cubic CuSbF₆ (Fm3̄m)
functional: PBEsol
D(E) averaged from about 0.4 eV below to about 0.4 eV above EF: 0.305 states/eV per atom
spin polarization near the Fermi level: -32.98 %
maximum spin magnetic moment on a single atom: 0.168 μ_B